Simulation summary

When a peroxide center from intrinsic hole trapping (q = +2) in amorphous indium-gallium-zinc oxide with a metal atom ratio of 1:2:1 (charge +2, as a peroxide ion, with O bonded to Ga at 1.91 Å, Zn at 2.07 Å, and O bonded to Zn at 2.01 Å, In at 2.20 Å) is calculated with r2SCAN meta-GGA (remark: a learned potential made the glass; the holes would rather be in the valence band), the interatomic distance in the O–O bond is 1.480 Å, the highest harmonic vibrational frequency of the defect atoms (host fixed) is 876 cm⁻¹ and the Bader charge averaged over those O atoms is -0.70 e.
When interstitial molecular O2 in amorphous In-Ga-Zn-O with In:Ga:Zn of 2:1:1 (charge state 0, triplet O2, neither O atom bonded to a metal) is calculated with r2SCAN meta-GGA (remark: a learned potential made the glass), the interatomic distance in the O–O bond is 1.206 Å, the highest harmonic vibrational frequency of the defect atoms (host fixed) is 1590 cm⁻¹ and the Bader charge averaged over those O atoms is -0.03 e.